First-principles data

compound, space group, theory, bulk modulus [GPa]
monoclinic BaCuN, "C2/c, monoclinic", r2SCAN+rVV10, 61
WFe3B4, Pm, DFT (r2SCAN), 246
triclinic Cs2S8O25, "P-1, triclinic", r2SCAN+rVV10, 14
rhombohedral Sc2Hf3Ir3Cu2Sn2Sb3, "R3m, rhombohedral", DFT (r2SCAN), 132
monoclinic NiPt3Zn4, "P2/m, monoclinic", DFT (r2SCAN), 188
TaMnGa4Al2, P-4m2, DFT (r2SCAN), 110
Nb2SeS5, P-1, r2SCAN+rVV10, 44
orthorhombic Nd2SmPa3O12, "Fddd, orthorhombic", DFT (r2SCAN), 205
AlGeTe, P3m1, r2SCAN+rVV10, 42
trigonal Ca2Bi2Mg2O9, "P-3c1, trigonal", DFT-PBEsol, 116
monoclinic Ir19Al16Si26, "C2, monoclinic", DFT (r2SCAN), 186
triclinic Sr8Sn8HF31, "P1, triclinic", r2SCAN+rVV10, 31
trigonal Rb3Ti8N12, "P-3m1, trigonal", DFT (r2SCAN), 132
triclinic CuNbO3, "P-1, triclinic", r2SCAN+U, 140
tetragonal Pb26TeSe27, "I4/mmm, tetragonal", DFT (r2SCAN), 50
rhombohedral NbNi, "R-3m, rhombohedral", DFT (r2SCAN), 209